Computed values

Calculations on cubic MnRhCoZn (space group F-43m, cubic) with r2SCAN yield a lattice constant a of 5.924 angstrom.